DFT results

acetylacetone (enol) adsorbed on Si(110), with one H on each top Si atom, intact molecule, surface coverage 0.80 nm^-2
functional: r2SCAN+rVV10
remark: at best metastable, as a reacted form is lower in r2SCAN+rVV10
shortest nonbonded C···H distance between adsorbate C and surface H: 2.66 Å

CO on hydroxylated α-Al₂O₃(0001) with 15.3 bridging OH per nm², intact molecule, surface coverage 0.73 nm^-2
functional: r2SCAN+rVV10
shortest nonbonded C···H distance between adsorbate C and surface H: 2.39 Å
largest change in C-O bond length on adsorption: 0.002 Å

RuCp2 adsorbed on θ-TaN(0001), with a full layer of NH in the places of the next N, intact molecule, surface coverage 1.12 nm^-2
functional: r2SCAN+rVV10
remark: an idealized termination
shortest nonbonded C···H distance between adsorbate C and surface H: 2.50 Å

propene adsorbed on α-cristobalite SiO2(101) with 4.9 single silanols per nm², intact molecule, surface coverage 0.61 nm^-2
functional: r2SCAN+rVV10
shortest nonbonded C···H distance between adsorbate C and surface H: 2.18 Å

Ta(NtBu)(NEt2)3 adsorbed on 4H-SiC(0001), with one OH on each top Si atom, intact molecule, surface coverage 0.56 nm^-2
functional: r2SCAN+rVV10
remark: an idealized termination
shortest nonbonded C···H distance between adsorbate C and surface H: 2.56 Å

CoCp2 adsorbed on TiN(111), with a full layer of NH in the places of the next N, intact molecule, surface coverage 1.08 nm^-2
functional: r2SCAN+rVV10
remark: an idealized termination
shortest nonbonded C···H distance between adsorbate C and surface H: 2.53 Å
largest change in Co-C bond length on adsorption: 0.042 Å
largest adsorption-induced change in C-C bond length: -0.020 Å

CO on the (100)-(2×1) face of diamond with one H per dimer atom, intact molecule, surface coverage 0.99 nm^-2
functional: r2SCAN+rVV10
shortest nonbonded C···H distance between adsorbate C and surface H: 2.80 Å
largest change in C-O bond length on adsorption: 0.001 Å

ZrCp(NMe2)3 adsorbed on β-Si3N4(0001) with 6.0 OH and 6.0 NH per nm², intact molecule, surface coverage 0.67 nm^-2
functional: r2SCAN+rVV10
remark: the surface is metastable, as it has a lower form; at best metastable, as a reacted form is lower in r2SCAN+rVV10
shortest nonbonded C···H distance between adsorbate C and surface H: 2.14 Å
largest change in Zr-C bond length on adsorption: 0.100 Å
largest change in Zr-N bond length on adsorption: -0.015 Å
largest change in C-N bond length on adsorption: 0.013 Å